* unsupported (210) nanosheet of 16 cation layers taken from cubic rock-salt MgO (Fm-3m), 2×1 supercell, 2 H$_{2}$O adsorbed on each surface per 39 Å² cell: r2SCAN+rVV10 (remark: not checked against measurements) interlayer separation Δz between cation planes 7 and 8 (plane 1 at the surface, two-face average) 0.931 Å, interlayer separation Δz between cation planes 8 and 9 (plane 1 at the surface, two-face average) 0.941 Å
* slab model of the monoclinic Hf$_{0.5}$Zr$_{0.5}$O$_{2}$ (110) surface (P21/c, free-standing, 8 cation layers), Hf/Zr/Hf/Zr plane sequence, 2 O replaced per side per 38 Å² cell, with 2 F for every O removed: r2SCAN+rVV10 (remark: not checked against measurements) vertical distance from cation layer 7 to cation layer 8, counted from the face where the vacuum level is higher 1.572 Å
* unsupported 8-cation-layer (101) slab cleaved from ferroelectric o-HfO$_{2}$ (Pca21), c as the polar axis, uptake of 1 HCl per surface in a 36 Å² cell: r2SCAN+rVV10 (remark: not checked against measurements; it may have no barrier to the lower form; only metastable) interlayer spacing between cation layers 7 and 8 (numbered from the positively polarized surface) 1.693 Å
* unsupported 8-cation-layer (011) slab cleaved from ferroelectric o-ZrO$_{2}$ (Pca21), c as the polar axis, biaxial strain of +3%, no adsorbates, positive and negative faces defined by the unrelaxed slab's polarization: r2SCAN+rVV10 (remark: not checked against measurements; the film left that phase as it relaxed, and what it became depends on the search) interlayer spacing between cation layers 7 and 8 (numbered from the positively polarized surface) 1.030 Å
* freestanding (11$\bar{2}$0)-oriented film of wurtzite GaN (P63mc, 10 cation layers thick), HF adsorbed on both faces, 3 per 29 Å² on each: r2SCAN+rVV10 (remark: not checked against measurements; some molecules are loosely bound and turn easily; sensitive to the arrangement of H) vertical distance from cation layer 7 to cation layer 8, counted from the face where the vacuum level is higher 1.641 Å, vertical distance from cation layer 8 to cation layer 9, counted from the face where the vacuum level is higher 1.481 Å, vertical distance from cation layer 9 to cation layer 10, counted from the face where the vacuum level is higher 1.874 Å
* freestanding (001)-oriented rutile TiO$_{2}$ (P42/mnm) film 10 cation layers thick, 2×2 supercell, 12 H$_{2}$O adsorbed on each surface per 84 Å² cell: r2SCAN+rVV10 (remark: not checked against measurements; some molecules are loosely bound and turn easily; sensitive to the arrangement of H) vertical distance from cation layer 7 to cation layer 8, counted from the face where the vacuum level is higher 1.522 Å, vertical distance from cation layer 8 to cation layer 9, counted from the face where the vacuum level is higher 1.425 Å, vertical distance from cation layer 9 to cation layer 10, counted from the face where the vacuum level is higher 1.543 Å